DFT results

CuBTe2 (space group I-42d) was studied in r2SCAN+rVV10, where its average volume per atom equals 21.4 Å3/atom.
ZnIn2O2F4 (space group P42/mnm) was studied in r2SCAN+rVV10 (remark: or more), where its largest principal effective mass of holes equals 50 m_e.
SiC4 (space group Pn-3m) (temperature: 300) was studied in Boltzmann equation in r2SCAN, where its average κL at room temperature (BTE, r2SCAN) equals 4.75 W/m-K, its lowest directional κL at room temperature (r2SCAN, phonon BTE) equals 4.75 W/m-K, its r2SCAN Boltzmann-transport lattice thermal conductivity anisotropy (highest/lowest direction) at room temperature equals 1.00, its r2SCAN BTE mode-averaged phonon linewidth normalized by frequency at room temperature equals 5.65 % and its fractional contribution of intermode tunnelling to κph at room temperature from the phonon Boltzmann equation in r2SCAN equals 18.08 %.
The (110) facet of CdHfN2 (space group I-42d) was studied in r2SCAN+rVV10, where its surface energy σ equals 1.97 J/m².